Simulation summary

r²SCAN+rVV10 run on monoclinic LiVO3 in C2/c, (110) surface finished: specific surface energy = 0.50 J/m^2
r²SCAN+rVV10 run on PbMo3Te3 (0 0 1) surface in Imma, #74 finished: specific surface energy = 0.20 J/m^2